DFT results

Crystal & Space group & Theory & Remark & Au$_{4}$InSb$_{3}$–Au$_{4}$CdSb$_{3}$ mixing energy (Cmmm endmembers as reference) [meV/atom] \\
\hline
Au8CdInSb6 & Immm & SOGGA & doubtful: it includes the strain energy of another functional's geometry & -1.343 \\